Compound & Space group & Case & Theory & DOS within ~0.2 eV of E$_{F}$ [states/eV per atom] \\
\hline
Ag-Pb compound Ag$_{7}$Pb$_{3}$ & C2/m & under an applied pressure of 7.5 GPa & r2SCAN meta-GGA & 0.283 \\